First-principles data

Compound & System & Theory & Largest chlorine–niobium–nitrogen bond angle [degrees] \\
\hline
gaseous NbCl4(NHtBu)⁻ & doublet, anion of: (tert-butylamido)tetrachloroniobium & ωB97X-D3(BJ) & 112 \\